Computed values

We ran r²SCAN on a gold dopant on a nickel site (AuNi) (site 2 of 3) in As3 Ni4 Y2 Zn1 in C222, #21 (site fraction 1/12) and found that its density of states within about 0.4 eV of the Fermi energy is 0.491 states/eV per atom.

When Zr substituting for Ti in BaTiO3 in Amm2 (25% Zr) is calculated with HSE06 (remark: doubtful: the cells may differ in a second way, such as a distortion that only some of them made, so their differences needn't come from the stated change), the a-axis lattice constant is 4.060 Å, the lattice parameter b is 5.735 Å and the unit-cell parameter c is 5.749 Å.

When a (110) film of ZrNi2Ga (about 8 Å thick, with Al for the outermost Ga) is calculated with r²SCAN, the work function is 3.9 eV.

We ran LDA on Ag substituting for Sn in Ti2Sn in P63/mmc (1 in 12) (remark: doubtful: it includes the strain energy of another functional's geometry) and found that its energy of substitution is 1.6 eV.